{"compound": "Nb3Ru", "system": "(010) thin film, around 9 Å thick, {110} surface in the parent cubic setting, substitutional Mo on the outermost Nb sites", "method": "PBEsol", "average distance from each atom to its closest neighbor [Å]": 2.612, "thickness between the outermost atoms [Å]": 6.592, "nearest-neighbor distance between a substituted site and the rest of the film [Å]": 2.637}
{"compound": "YIr4Ga6", "space_group": "I-42m, No. 121", "system": "(001)-oriented surface, 9.2 Å slab", "method": "r2SCAN", "average distance from each atom to its closest neighbor [Å]": 2.502, "separation of the film's two opposite outermost atomic planes [Å]": 8.146, "shortest interatomic contact [Å]": 2.408}
{"compound": "Sr3ZnIn", "space_group": "Cmcm, No. 63", "system": "(001)-oriented surface, 8.5 Å slab", "method": "r2SCAN", "average distance from each atom to its closest neighbor [Å]": 3.382, "separation of the film's two opposite outermost atomic planes [Å]": 5.777, "shortest interatomic contact [Å]": 3.251}
{"compound": "TaSnSe2", "space_group": "P-6m2, No. 187", "system": "(11-20)-oriented surface, 8.5 Å slab", "method": "r2SCAN", "average distance from each atom to its closest neighbor [Å]": 2.632, "separation of the film's two opposite outermost atomic planes [Å]": 7.410, "shortest interatomic contact [Å]": 2.445}
{"compound": "In3Ga2As4Sb", "space_group": "R3m", "system": "(11-20) surface, 8.5 Å film", "method": "r2SCAN", "average distance from each atom to its closest neighbor [Å]": 2.541, "separation of the film's two opposite outermost atomic planes [Å]": 7.816, "shortest interatomic contact [Å]": 2.424}
{"compound": "SrPtGa3", "space_group": "Cmcm, No. 63", "system": "(100)-oriented surface, 6.3 Å slab", "method": "r2SCAN", "average distance from each atom to its closest neighbor [Å]": 2.632, "separation of the film's two opposite outermost atomic planes [Å]": 6.420, "shortest interatomic contact [Å]": 2.457}
{"compound": "CoNi2Se4", "space_group": "C2/m, No. 12", "system": "(001)-oriented surface, 10.6 Å slab", "method": "r2SCAN", "average distance from each atom to its closest neighbor [Å]": 2.316, "separation of the film's two opposite outermost atomic planes [Å]": 9.968, "shortest interatomic contact [Å]": 2.249}
{"compound": "Ti5In", "system": "(010) thin film, approx. thickness 12 Å, Zr instead of the outermost Ti", "method": "PBEsol", "average distance from each atom to its closest neighbor [Å]": 2.863, "thickness between the outermost atoms [Å]": 10.67, "nearest-neighbor distance between a substituted site and the rest of the film [Å]": 2.969}
{"compound": "EuHg3", "system": "(0001) thin film, approx. thickness 8 Å, Cd instead of the outermost Eu", "method": "PBEsol", "average distance from each atom to its closest neighbor [Å]": 3.172, "thickness between the outermost atoms [Å]": 5.228, "nearest-neighbor distance between a substituted site and the rest of the film [Å]": 3.085}
{"compound": "Ti2TaBi", "system": "(110) film, about 12 Å thick, with P for the outermost Bi", "method": "PBEsol", "average distance from each atom to its closest neighbor [Å]": 2.741, "thickness between the outermost atoms [Å]": 9.574, "nearest-neighbor distance between a substituted site and the rest of the film [Å]": 2.727}
{"compound": "RuRh8", "system": "(100) film, about 8 Å thick ({110} on the underlying cubic axes), with Au for the outermost Rh", "method": "PBEsol", "average distance from each atom to its closest neighbor [Å]": 2.627, "thickness between the outermost atoms [Å]": 7.013, "nearest-neighbor distance between a substituted site and the rest of the film [Å]": 2.762}
{"compound": "mitrofanovite Pt3Te4", "system": "(11-20)-oriented surface, 6.0 Å slab", "method": "r2SCAN", "average distance from each atom to its closest neighbor [Å]": 2.595, "separation of the film's two opposite outermost atomic planes [Å]": 4.649, "shortest interatomic contact [Å]": 2.579}
{"compound": "HfZrMo", "system": "(100) thin film, approx. thickness 8 Å, Nb instead of the outermost Zr", "method": "PBEsol", "average distance from each atom to its closest neighbor [Å]": 2.686, "thickness between the outermost atoms [Å]": 6.482, "nearest-neighbor distance between a substituted site and the rest of the film [Å]": 2.567}
{"compound": "Co2NiAgAl4", "space_group": "Cmmm, No. 65", "system": "(100)-oriented surface, 12.1 Å slab", "method": "r2SCAN", "average distance from each atom to its closest neighbor [Å]": 2.459, "separation of the film's two opposite outermost atomic planes [Å]": 11.41, "shortest interatomic contact [Å]": 2.390}
{"compound": "Sc6Ru5Ag", "space_group": "Immm, No. 71", "system": "(001)-oriented surface, 13.5 Å slab", "method": "r2SCAN", "average distance from each atom to its closest neighbor [Å]": 2.735, "separation of the film's two opposite outermost atomic planes [Å]": 11.48, "shortest interatomic contact [Å]": 2.686}
{"compound": "Rb2NaMnO4", "space_group": "P2_1/m, No. 11", "system": "(010)-oriented surface, 14.9 Å slab", "method": "HSE06", "average distance from each atom to its closest neighbor [Å]": 2.044, "separation of the film's two opposite outermost atomic planes [Å]": 14.11, "shortest interatomic contact [Å]": 1.656}
{"compound": "Mg2ZnO3", "space_group": "Cmmm, No. 65", "system": "(010)-oriented surface, 19.1 Å slab", "method": "HSE06", "average distance from each atom to its closest neighbor [Å]": 2.104, "separation of the film's two opposite outermost atomic planes [Å]": 16.95, "shortest interatomic contact [Å]": 2.086}
{"compound": "RhZnSb", "space_group": "F-43m, No. 216", "system": "(110)-oriented surface, 17.1 Å slab", "method": "r2SCAN", "average distance from each atom to its closest neighbor [Å]": 2.586, "separation of the film's two opposite outermost atomic planes [Å]": 15.22, "shortest interatomic contact [Å]": 2.489}
{"compound": "LaY4Au5", "system": "(110) film, about 10 Å thick, with Ag for the outermost Au", "method": "PBEsol", "average distance from each atom to its closest neighbor [Å]": 2.946, "thickness between the outermost atoms [Å]": 7.800, "nearest-neighbor distance between a substituted site and the rest of the film [Å]": 2.939}
{"compound": "Nb3Se4", "space_group": "P6_3/m, No. 176", "system": "(0001)-oriented surface, 3.4 Å slab", "method": "r2SCAN", "average distance from each atom to its closest neighbor [Å]": 2.551, "separation of the film's two opposite outermost atomic planes [Å]": 4.229, "shortest interatomic contact [Å]": 2.546}
{"compound": "Mo2S2SeTe", "space_group": "Pm", "system": "sheet, 4 layers", "method": "r2SCAN+D3(BJ)", "average distance from each atom to its closest neighbor [Å]": 2.470, "thickness between the outermost atoms [Å]": 23.38, "avg. interlayer spacing [Å]": 6.620}
{"compound": "Cd4ZnSe2Te3", "space_group": "R3m, No. 160", "system": "(11-20)-oriented surface, 8.8 Å slab", "method": "r2SCAN", "average distance from each atom to its closest neighbor [Å]": 2.630, "separation of the film's two opposite outermost atomic planes [Å]": 7.621, "shortest interatomic contact [Å]": 2.382}
{"compound": "MoRu2Ni2", "space_group": "I4mm, No. 107", "system": "(110)-oriented surface, 3.7 Å slab", "method": "r2SCAN", "average distance from each atom to its closest neighbor [Å]": 2.429, "separation of the film's two opposite outermost atomic planes [Å]": 1.801, "shortest interatomic contact [Å]": 2.350}
{"compound": "RbSrSb", "space_group": "P4/nmm, No. 129", "system": "(100)-oriented surface, 5.6 Å slab", "method": "HSE06", "average distance from each atom to its closest neighbor [Å]": 3.296, "separation of the film's two opposite outermost atomic planes [Å]": 3.013, "shortest interatomic contact [Å]": 3.205}
{"compound": "Ca2AgGaN", "space_group": "P2_1/m, No. 11", "system": "(001)-oriented surface, 14.7 Å slab", "method": "r2SCAN", "average distance from each atom to its closest neighbor [Å]": 2.329, "separation of the film's two opposite outermost atomic planes [Å]": 12.41, "shortest interatomic contact [Å]": 1.923}
{"compound": "Ag2Au2AsF", "space_group": "Fdd2, No. 43", "system": "(010)-oriented surface, 7.1 Å slab", "method": "PBEsol", "average distance from each atom to its closest neighbor [Å]": 2.357, "separation of the film's two opposite outermost atomic planes [Å]": 5.747, "shortest interatomic contact [Å]": 2.229}
{"compound": "Pt2Pd7", "space_group": "P-31m, No. 162", "system": "(11-20)-oriented surface, 4.8 Å slab", "method": "r2SCAN", "average distance from each atom to its closest neighbor [Å]": 2.559, "separation of the film's two opposite outermost atomic planes [Å]": 3.119, "shortest interatomic contact [Å]": 2.526}
{"compound": "Zr2TaFe", "space_group": "P4mm, No. 99", "system": "(110)-oriented surface, 4.4 Å slab", "method": "r2SCAN", "average distance from each atom to its closest neighbor [Å]": 2.569, "separation of the film's two opposite outermost atomic planes [Å]": 2.214, "shortest interatomic contact [Å]": 2.374}
{"compound": "BaInAs", "space_group": "Pnma", "system": "(100) surface, 7.8 Å film", "method": "r2SCAN", "average distance from each atom to its closest neighbor [Å]": 2.772, "separation of the film's two opposite outermost atomic planes [Å]": 6.183, "shortest interatomic contact [Å]": 2.535}
{"compound": "LaHfRh2", "space_group": "P4/mmm, No. 123", "system": "(110)-oriented surface, 6.9 Å slab", "method": "r2SCAN", "average distance from each atom to its closest neighbor [Å]": 2.786, "separation of the film's two opposite outermost atomic planes [Å]": 5.519, "shortest interatomic contact [Å]": 2.649}
{"compound": "PtPd4", "space_group": "I4/m", "system": "(110) surface, 4.3 Å film", "method": "r2SCAN", "average distance from each atom to its closest neighbor [Å]": 2.675, "separation of the film's two opposite outermost atomic planes [Å]": 3.214, "shortest interatomic contact [Å]": 2.655}
{"compound": "RuCo5Ni", "space_group": "R3m, No. 160", "system": "(11-20)-oriented surface, 6.3 Å slab", "method": "r2SCAN", "average distance from each atom to its closest neighbor [Å]": 2.368, "separation of the film's two opposite outermost atomic planes [Å]": 5.095, "shortest interatomic contact [Å]": 2.302}